{"compound": "CsKAs₂F₈", "space_group": "C2, No. 5", "method": "B1WC", "remark": "doubtful: it includes the strain energy of another functional's geometry", "energy of mixing ΔE_mix (reference states: CsAsF₄ and KAsF₄, both in space group C2) [meV atom⁻¹]": 1.263}